Calculated properties

crystal & symmetry & system & experiment & method & remark & result \\
\hline
Fe5Pt2 & C2/m & - & - & DFT-PBEsol & - & density of states within about 0.2 eV of the Fermi energy 0.997 states/eV per atom; spin polarization near the Fermi level -52.09 %; largest atomic spin magnetic moment 2.695 Bohr magnetons \\
SnMoSe$_{4}$ & P3m1, trigonal & - & - & DFT-r2SCAN & doubtful & density of states within about 0.2 eV of the Fermi energy 0.254 states/eV per atom \\
Co$_{6}$PtNi & P$\bar{6}$m2, hexagonal & +1.6% [0001] uniaxial strain & - & DFT-PBEsol & - & density of states within about 0.2 eV of the Fermi energy 0.706 states/eV per atom; spin polarization near the Fermi level -54.69 %; largest atomic spin magnetic moment 1.693 Bohr magnetons; strain energy per atom 3.214 meV/atom; applied uniaxial stress (σ > 0 for tension) 5.929 GPa \\
GdScSi$_{4}$ & I$\bar{4}$m2, tetragonal & - & - & DFT-PBEsol & - & density of states within about 0.2 eV of the Fermi energy 0.421 states/eV per atom; spin polarization near the Fermi level -15.26 %; largest atomic spin magnetic moment 6.728 Bohr magnetons \\
YAg3B & Pm-3m & - & - & DFT-PBE & - & density of states within about 0.2 eV of the Fermi energy 0.410 states/eV per atom \\
W & - & - & shear modulus = 160 GPa (isotropic-solid value), Young's modulus = 407 GPa (bcc, 298 K), C11 = 523 GPa (cubic, single crystal, 298 K, adiabatic), C12 = 207 GPa (single crystal) & DFT-PBE & - & density of states within about 0.2 eV of the Fermi energy 0.451 states/eV per atom; average Fermi velocity 7.949 10⁵ m/s; G$_{H}$ 148.7 GPa; Young's modulus (Voigt–Reuss–Hill average) 383.7 GPa; c$_{11}$ 511.8 GPa; c$_{12}$ 201.2 GPa \\
In$_{3}$GaP$_{4}$ & Cmmm, orthorhombic & - & - & DFT-PBE & - & density of states within about 0.2 eV of the Fermi energy 0.532 states/eV per atom \\
ZrS$_{2}$ & P$\bar{3}$m1, trigonal & same cell size and shape as TiS$_{2}$ & - & DFT (LDA) & - & density of states within about 0.2 eV of the Fermi energy 0.162 states/eV per atom; average Fermi velocity 4.796 10⁵ m/s \\
SnBiSbSe4 & R3m & +2% uniaxial strain along [0001] & - & DFT-r2SCAN & - & density of states within about 0.2 eV of the Fermi energy 0.413 states/eV per atom; strain energy per atom 0.628 meV/atom; applied uniaxial stress (σ > 0 for tension) 0.241 GPa \\
CuWO3 & Pm-3m & - & - & DFT-PBE & - & density of states within about 0.2 eV of the Fermi energy 0.232 states/eV per atom \\
SnSi$_{2}$C$_{3}$ & P3m1, trigonal & - & - & DFT (LDA) & - & density of states within about 0.2 eV of the Fermi energy 0.154 states/eV per atom \\
TiSn2Se6 & R-3 & -1% biaxial strain in the (0001) plane & - & PBE+D3(BJ) & - & density of states within about 0.2 eV of the Fermi energy 0.410 states/eV per atom; strain energy per atom 1.343 meV/atom; average in-plane stress (tensile positive) -0.978 GPa \\
ZrHfSiGe & Pmmm & on the lattice of ZrTiSiGe & - & DFT-PBEsol & - & density of states within about 0.2 eV of the Fermi energy 0.392 states/eV per atom; average Fermi velocity 4.879 10⁵ m/s \\
NiSe & P4$_{2}$/mmc, tetragonal & -3% [001] uniaxial strain & - & DFT-PBEsol & doubtful: the average over energy may be far from the value at the Fermi level itself, and can even change the other way & density of states within about 0.2 eV of the Fermi energy 0.275 states/eV per atom \\
PtPbCSn & P3m1 & on the lattice of GePbCSn & - & rev-vdW-DF2 & - & density of states within about 0.2 eV of the Fermi energy 0.542 states/eV per atom \\
SnGeSe$_{4}$ & P$\bar{3}$m1, trigonal & - & - & LDA (VWN) & - & density of states within about 0.2 eV of the Fermi energy 0.303 states/eV per atom \\
Fe$_{2}$PtPd & Pmmm, orthorhombic & - & - & DFT-PBEsol & - & density of states within about 0.2 eV of the Fermi energy 0.643 states/eV per atom; average Fermi velocity 4.472 10⁵ m/s; spin polarization near the Fermi level -45.61 %; largest atomic spin magnetic moment 2.851 Bohr magnetons \\
TiB & Pnma & +2% biaxial strain in the (001) plane & - & DFT-PBE & - & density of states within about 0.2 eV of the Fermi energy 0.513 states/eV per atom \\
Ag$_{2}$CuNbO$_{4}$ & P$\bar{6}$m2, hexagonal & same cell size and shape as Na$_{2}$CuNbO$_{4}$ & - & DFT-PBE & doubtful & density of states within about 0.2 eV of the Fermi energy 0.280 states/eV per atom \\
L12 ScPt$_{3}$ & - & - & - & DFT (LDA) & - & density of states within about 0.2 eV of the Fermi energy 0.715 states/eV per atom; average Fermi velocity 3.788 10⁵ m/s \\
Ni$_{3}$Au$_{3}$Sn$_{2}$ & R$\bar{3}$m, rhombohedral & - & - & DFT-r2SCAN & - & density of states within about 0.2 eV of the Fermi energy 0.446 states/eV per atom \\
AgNiAl3 & R3m & - & - & DFT-PBE & - & density of states within about 0.2 eV of the Fermi energy 0.493 states/eV per atom; ħω_p (directional average) 6.803 eV; Drude plasma frequency for light polarized in the basal plane 6.656 eV; c-axis unscreened plasma energy 7.087 eV; orientationally averaged ρλ figure of merit 8.984 10⁻¹⁶ Ω m²; ρ$_{0λ}$ within the basal plane 8.956 10⁻¹⁶ Ω m² \\
Pt$_{4}$NiAl$_{5}$ & P3m1, trigonal & same cell size and shape as Pt$_{4}$NiSi$_{5}$ & - & DFT-PBE & - & density of states within about 0.2 eV of the Fermi energy 0.417 states/eV per atom \\
TaMoS3Se & P3m1 & - & - & RPBE & - & density of states within about 0.2 eV of the Fermi energy 0.419 states/eV per atom \\
TaWCN & R3m, rhombohedral & - & - & DFT-PBEsol & - & density of states within about 0.2 eV of the Fermi energy 0.323 states/eV per atom; average Fermi velocity 6.626 10⁵ m/s \\
PVSe$_{4}$ & P$\bar{6}$m2, hexagonal & - & - & optB88-vdW & - & density of states within about 0.2 eV of the Fermi energy 0.350 states/eV per atom; spin polarization near the Fermi level -18.31 %; largest atomic spin magnetic moment 0.900 Bohr magnetons \\
CoCuAl$_{5}$ & Cm, monoclinic & biaxially strained by +1% in the (010) plane & - & SCAN & - & density of states within about 0.2 eV of the Fermi energy 0.416 states/eV per atom \\
CrMoB8 & C2/m & +1% biaxial strain in the (010) plane & - & DFT-PBE & - & density of states within about 0.2 eV of the Fermi energy 0.098 states/eV per atom \\
hcp Ti & - & biaxially strained by -0.8% in the (10$\bar{1}$0) plane & - & rev-vdW-DF2 & - & density of states within about 0.2 eV of the Fermi energy 1.032 states/eV per atom; average Fermi velocity 2.640 10⁵ m/s \\
AlB2-type ZrB$_{2}$ & P6/mmm, hexagonal & +3.6% [11$\bar{2}$0] uniaxial strain & - & DFT-PBEsol & - & density of states within about 0.2 eV of the Fermi energy 0.108 states/eV per atom; strain energy per atom 20.48 meV/atom; applied uniaxial stress (σ > 0 for tension) 18.04 GPa \\
PtBi2 & I4/mmm & -1% biaxial strain in the (001) plane & - & PBE+D3(BJ) & - & density of states within about 0.2 eV of the Fermi energy 0.427 states/eV per atom; strain energy per atom 2.000 meV/atom; average in-plane stress (tensile positive) -1.274 GPa \\
Ta$_{2}$NbSi$_{6}$ & C222, orthorhombic & biaxially strained by +1% in the (001) plane & - & WC & doubtful: the average over energy may be far from the value at the Fermi level itself, and can even change the other way & density of states within about 0.2 eV of the Fermi energy 0.362 states/eV per atom \\